| Formula | Symmetry | Case | Method | DOS near E_F (about ±0.2 eV) [states/eV per atom] |
|---|---|---|---|---|
| rutile ruthenia | - | - | r2SCAN | 0.479 |
| Ta3V3GaGe | No. 146 | at a pressure of 10 GPa | PBE | 1.458 |